Simulation summary

According to LDA (VWN), a (10-10)-oriented PtAu surface (space group No. 166) (slab thickness = 6.6 Å) (remark: doubtful: it includes the strain energy of another functional's geometry) has a surface energy of 1.8 J/m². According to MEAM (force field), the (10-10) face of aluminium nitride (AlN) (slab thickness = 8.1 Å) has a surface energy of 1.6 J/m². At the PBEsol level, a (001)-oriented Ti2NbCN2 surface (space group No. 71) (slab thickness = 13.7 Å) shows a surface energy of 2.7 J/m². According to MACE-MPA-0 (machine-learned potential), the (100) surface of Cs2LiVS4 (space group Fddd) (7.3 Å film) has a surface energy of 0.7 J/m². At the revTPSS level, the (100) face of silicon(IV) oxide (SiO2) (space group No. 4) (slab thickness = 8.7 Å) (remark: doubtful: it includes the strain energy of another functional's geometry) shows a surface energy of 1.1 J/m². When SiO2 (phase not stated) is measured, the mean surface energy is 0.287 J/m². At the PBEsol level, a (110)-oriented CoNi2Cu surface (space group No. 25) (slab thickness = 6.0 Å) shows a surface energy of 2.1 J/m². At the PBEsol level, the (110) surface of zinc-blende AlP (space group F-43m) (11.6 Å film) shows a surface energy of 1.0 J/m². At the PBE level, a (100)-oriented RuNiSnSi surface (space group No. 31) (slab thickness = 7.4 Å) shows a surface energy of 1.6 J/m². At the PBEsol level, a (110)-oriented PtGa4 surface (space group No. 68) (slab thickness = 7.6 Å) shows a surface energy of 0.8 J/m². At the RPBE level, a (010)-oriented Fe2Co surface (space group No. 69) (slab thickness = 9.9 Å) (remark: doubtful: it includes the strain energy of another functional's geometry) shows a surface energy of 2.3 J/m². According to PW91, a (101)-oriented RuNiSi4 surface (space group No. 123) (slab thickness = 9.6 Å) (remark: doubtful: it includes the strain energy of another functional's geometry) has a surface energy of 1.2 J/m². At the PBEsol level, a (001)-oriented C49 titanium disilicide surface (space group No. 63) (slab thickness = 5.4 Å) (remark: doubtful: it includes the strain energy of another functional's geometry) shows a surface energy of 2.0 J/m². At the PET-OMAD-S (machine-learned potential) level, a (11-20)-oriented Ga2AlP2As surface (space group No. 156) (slab thickness = 5.9 Å) shows a surface energy of 0.9 J/m². At the PBEsol level, a (11-20)-oriented GaVC2 surface (space group No. 186) (slab thickness = 4.9 Å) shows a surface energy of 2.0 J/m². At the PBE level, a (010)-oriented NbWB2 surface (space group No. 38) (slab thickness = 6.4 Å) (remark: doubtful: it includes the strain energy of another functional's geometry) shows a surface energy of 3.8 J/m². According to PBEsol, the (010) face of indium(II) telluride (InTe) (space group No. 12) (slab thickness = 8.8 Å) has a surface energy of 0.3 J/m². At the PET-OMat-S (machine-learned potential) level, a (010)-oriented In3GaSb4 surface (space group No. 8) (slab thickness = 9.3 Å) shows a surface energy of 0.4 J/m². According to PBE, a (11-20)-oriented InBNP surface (space group No. 160) (slab thickness = 10.2 Å) has a surface energy of 0.8 J/m². According to PET-OMat-S (machine-learned potential), a (001)-oriented WGeSi surface (space group No. 63) (slab thickness = 9.2 Å) has a surface energy of 1.7 J/m². According to PET-OMat-S (machine-learned potential), a (001)-oriented Pt2Ni3 surface (space group No. 12) (slab thickness = 4.1 Å) has a surface energy of 2.1 J/m². At the LDA level, a (110)-oriented SnSSe surface (space group No. 74) (slab thickness = 5.3 Å) (remark: doubtful: it includes the strain energy of another functional's geometry) shows a surface energy of 0.5 J/m². According to LDA, a (11-20)-oriented HgSnN2 surface (space group No. 156) (slab thickness = 7.1 Å) (remark: doubtful: it includes the strain energy of another functional's geometry) has a surface energy of 1.0 J/m². According to PBE, a (100)-oriented Sc2InN3 surface (space group No. 12) (slab thickness = 6.8 Å) (remark: doubtful: it includes the strain energy of another functional's geometry) has a surface energy of 0.9 J/m². At the PBEsol level, a (100)-oriented Nb2V2CN3 surface (space group No. 44) (slab thickness = 7.2 Å) shows a surface energy of 3.1 J/m².